{"compound": "clean (10-10)-oriented GaN surface", "system": "reaction AsH3(g) → AsH2* + H* (dissociative adsorption; AsH2 goes to the Ga atom and H to the N atom) at two top atoms that face each other across a trough (bare Ga and bare N), 1.32 nm² slab cell", "method": "r2SCAN+rVV10", "Bader net atomic charge on the reacting Ga atom, transition state [e]": 1.53, "Bader net atomic charge on the reacting N atom, transition state [e]": -1.57, "Bader net atomic charge on the reacting As atom, transition state [e]": 0.51, "Bader net atomic charge on the reacting H atom, transition state [e]": 0.03}
{"compound": "amorphous In-Ga-Zn oxide (In:Ga:Zn = 1:4:1)", "system": "15 O atoms (those within 4 Å of the defect) at an O vacancy holding one H (charge -1; as H on metal; the missing O was bonded to 2 Ga and 1 Zn; nearest metals Ga at 1.3 Å, Ga at 1.7 Å, Zn at 2.1 Å, Ga at 3.0 Å and Ga at 3.5 Å)", "method": "r²SCAN", "remark": "not checked against measurements; a learned potential made the glass; metals trap two of the electrons, and in HSE06 such forms are almost never as stable as charge +1; without the cell's charged background, about 0.2 eV higher per unit of positive charge", "initial-state contribution to the mean oxygen 1s binding-energy shift from the same atoms in the absence of the defect [eV]": 0.03}
{"compound": "aqueous conversion of [Co(C6H12NO4)(H2O)2]⁺ (distorted octahedral, quartet, ligand bound by 2 alcohol OH, 1 amine N and 1 carboxyl O, protonated at coordinated alcohol O ×2) to [Co(C6H12NO4)(H2O)3]⁺ (octahedral, quartet, ligand bound by 1 alcohol OH, 1 amine N and 1 carboxyl O, protonated at alcohol O and coordinated alcohol O)", "system": "balanced by liquid water; ligand, in any protonation state: bicinate", "method": "LC-ωPBE-D3(BJ)/SMD//B3LYP-D4 with no outer waters", "remark": "not checked against measurements", "standard Gibbs free energy change at 25 °C [kJ mol⁻¹]": 27.3}
{"compound": "amorphous In-Zn oxide (In:Zn = 5:1)", "system": "O atom (bonded to 2 In and 1 Zn; 3.77 Å from the defect) at interstitial H (charge +1; as a hydroxyl; nearest metals Zn at 2.3 Å, In at 2.4 Å, In at 2.4 Å, In at 2.6 Å and In at 3.7 Å)", "method": "r²SCAN", "remark": "not checked against measurements; a learned potential made the glass; without the cell's charged background, about 0.2 eV higher per unit of positive charge; with the core hole its sign may differ", "O 1s binding energy shift in the initial-state approximation, relative to the O mean in the pristine film [eV]": -0.41, "defect-induced initial-state shift in the O 1s binding energy of the same atom [eV]": 0.08}
{"compound": "SiGe (F-43m) with Mn on 6.25% of the Ge sites (1.5×10²¹ cm⁻³)", "system": "ordered alloy, periodic array of neutral dopants, at the undoped r2SCAN lattice, no spin-orbit coupling", "method": "HSE06 on r2SCAN geometries", "remark": "not checked against measurements; its carriers are neither clearly free nor bound; the valence band edge is ill-defined", "mean energy of the second-lowest minority-spin Mn d level in the conduction band above the valence band edge [eV]": 2.03, "minimum of the second-lowest minority-spin Mn d-derived conduction-band level relative to the valence band maximum [eV]": 1.92, "E_top of the second-lowest minority-spin Mn-d resonance in the conduction band, relative to the valence-band maximum [eV]": 2.09, "filling of the second-lowest minority-spin Mn d level in the conduction band [%]": 0.0, "manganese fraction of the second-lowest minority-spin Mn d-derived level in the conduction band [%]": 49}
{"compound": "hexagonal lanthanum sesquioxide", "space_group": "P-3m1", "system": "N_O-Y_La complex, charge 0, spin 1/2, on the O site with 6 La at a mean 2.73 Å, about Cs symmetry, nucleus: O with 4 La at 2.36 to 2.40 Å, 3.1 Å from the atom with the most spin", "method": "HSE06", "a_iso(¹⁷O) [MHz]": -1.29, "anisotropic ¹⁷O hyperfine coupling constant b (A∥ = a + 2b) [MHz]": -1.68, "¹⁷O quadrupole coupling constant [MHz]": -0.20, "EFG asymmetry (Vxx − Vyy)/Vzz": 0.39, "spin density integrated over the atom's Voronoi cell [electrons]": 0.010, "integrated p spin density inside the atomic PAW sphere [electrons]": 0.007}
{"compound": "monoclinic hafnium(IV) oxide", "space_group": "P2_1/c", "system": "Sc_Hf-H_i complex, charge -1, spin 1/2, about C1 symmetry, nucleus: Hf with 7 O at 2.09 to 2.24 Å and 1 H at 2.35 Å, with the most spin", "method": "PBEsol on HSE06 geometries", "remark": "this charge is never the stable one", "spin density integrated over the atom's Voronoi cell [electrons]": 0.163}
{"compound": "MFM capacitor at V = 0 (film: Pca21 ZrO2 (001), both electrodes: W (110))", "system": "8 cation planes thick, bcc W strained to fit the film, abrupt single-domain model, polarization counted from cubic fluorite, with 1/2 N added for each outermost cation at its top interface", "method": "LDA on r2SCAN+rVV10 geometries", "remark": "not checked against measurements", "ΔΦBn (mean of top and bottom interfaces, up minus down polarization) [eV]": -0.16, "Eup − E_down per unit area [J m⁻²]": 0.01}
{"compound": "one Ba interstitial in porous carbon-doped oxide (SiCOH) with a methyl-to-Si ratio of 2/3", "system": "ground-state site in each structural model, averaged over models", "method": "r2SCAN+rVV10 on r2SCAN geometries", "remark": "not checked against measurements; the glass is a bond-switching model", "ε(+2/0) − Ev [eV]": 3.81}
{"compound": "reaction Mo((CH3)3CN)2(N(CH3)2)2* → Mo((CH3)3CN)2(N(CH3)2)* + N(CH3)2* on Si-terminated tetragonal MoSi2(112) precovered with 1.8 (CH3)3CN per nm²", "system": "simulation cell of 1.65 nm² in the surface plane", "method": "optB88-vdW//rev-vdW-DF2", "remark": "the same calculation in rev-vdW-DF2 missed its lab check on clean surfaces' barriers; the surface itself rearranges; the barrier may be far too high, as the path may not begin at the reactant's lowest pose; the layer rearranges into a higher form than its reference, and a lower one may exist", "activation barrier relative to the adsorbed reactant [eV]": 0.98}
{"compound": "bare Co(0001)", "system": "Cl atom (in ClGa; bonded to Ga) of reacted GaCl3 (split into ClGa (on Co) and 2 × Cl (on Co)), coverage 1.19 per nm²", "method": "RPBE ΔSCF on r2SCAN+rVV10 geometries", "remark": "its lab check passed, but had no case like this; other products may be lower; a charge-transfer final state, so the main line may lie higher", "Cl 2p3/2 core-level binding energy (CLBE, Fermi-level reference, aligned to one measured peak) [eV]": 198.49}
{"compound": "α-cristobalite SiO2(101) with 4.9 single silanols per nm²", "system": "reaction O-H* + SiCl4 + MeNH2 → O-SiCl3* + MeNH2·HCl (first ligand exchange), 1.63 nm² cell", "method": "RPBE//r2SCAN+rVV10", "remark": "not checked against measurements", "ΔE_coads, both molecules before reaction, negative if bound [eV]": -0.14, "overall reaction energy ΔE (isolated reactants → isolated products) [eV]": -0.49, "final-state energy with the by-product desorbed, referenced to the isolated reactants (best site found) [eV]": -0.45, "reaction energy from isolated reactants to adsorbed products (before desorption) [eV]": -1.01, "desorption energy of the gas-phase product [eV]": 0.52}